Computed values

Calculations on Zn4YGe2 (R-3m, rhombohedral) with DFT (r2SCAN) yield a crystallographic density Dx of 5.91 g/cm³, an energy of cohesion of 2.71 eV per atom and an electronic density of states at the Fermi level N(EF) of 0.231 per eV per atom.